First-principles data

Ga3In3P4Sb2 (Cm), biaxial ε∥ = +1.6%, (001) plane
functional: HSE06 hybrid DFT
calculated lowest direct bandgap: 0.701 eV

NbTa2W3 (Amm2)
functional: DFT (PBEsol)
remark: without LO-TO splitting
top zone-centre optical mode: 246 1/cm

CuLuO2 (P63/mmc), biaxial ε∥ = -1%, (10-10) plane
functional: r2SCAN+D3(BJ)-ATM
remark: without LO-TO splitting
top zone-centre optical mode: 769 1/cm

FeO6Y2Zn (R-3), fixed La2FeZnO6 cell
functional: MACE-MPA-0 (machine-learned potential)
lowest zone-centre optic mode frequency (negative when imaginary): 120.8 1/cm

Be3HgS2Se2 (Pmm2)
functional: MACE-MPA-0 (machine-learned potential)
volume: 18.7 Å³ per atom

Cs2CaCd2S4 (C2/m), +2.4% uniaxial strain along [100]
functional: r2SCAN meta-GGA
lattice parameter a: 16.44 Å
b-axis lattice constant: 4.213 Å
length of lattice vector c: 8.121 Å
mass per unit volume: 4.095 g/cc
mean nearest-neighbor separation: 2.791 Å
shortest center-to-vertex distance in the Cd coordination polyhedron: 2.476 Å

Al3InSe4 (P63mc)
functional: HSE06+D3(BJ)
remark: without LO-TO splitting
top zone-centre optical mode: 472 1/cm

PdSiS3 (C2/m), -2.25% uniaxial strain along [010]
functional: rVV10
volume: 21.0 Å³ per atom

VO3 (R-3m)
functional: DFT (PBEsol)
net spin moment: 0.07 Bohr magnetons per atom

CoP2W (P63/mmc)
functional: DFT (PBEsol)
ρph(300 K) in the ab plane: 30.16 uOhm cm
300 K lattice-scattering resistivity along c: 20.62 uOhm cm
e-ph coupling constant: 0.452
electron mean free path at 300 K: 5.035 nm

Ca2LaY (P4mm)
functional: r2SCAN meta-GGA
remark: doubtful
ρ(300 K): 177.6 uOhm cm

Au4In4LaSc2Y (C2/m)
functional: HSE06 hybrid DFT
volume: 22.8 Å³ per atom